Calculated properties

gaseous SiHF3, name: trifluorosilane
functional: ωB97M-V//ωB97X-D3(BJ)
F 2p weight in the hole orbital created by vertical ionization: 45 %
H 1s weight in the hole orbital created by vertical ionization: 41 %
Si 3s weight in the hole orbital created by vertical ionization: 5 %
Si 3p weight in the hole orbital created by vertical ionization: 5 %
rms radius of the orbital vacated by ionization without geometry relaxation: 1.6 angstrom